- α-gallium nitride, N$_{\mathrm{i}}$-Al$_{\mathrm{Ga}}$ complex, charge +2, spin 1/2, about C1 symmetry, nucleus: N with 1 N at 1.18 Å and 1 Al at 1.91 Å, part of the defect and with the most spin: r2SCAN on HSE06 geometries quadrupolar coupling constant C$_Q$ for nitrogen-14 5.06 MHz, site spin magnetisation (Voronoi-cell integration) 0.519 electrons
- cubic boron nitride in F$\bar{4}$3m, point defect N$_{\mathrm{i}}$, charge 0, spin 1/2, about D2 symmetry, nucleus: N with 1 N at 1.27 Å and 2 B at 1.44 Å, part of the defect and with the most spin, mean of 2 alike: r2SCAN on HSE06 geometries quadrupolar coupling constant C$_Q$ for nitrogen-14 -4.32 MHz, site spin magnetisation (Voronoi-cell integration) 0.363 electrons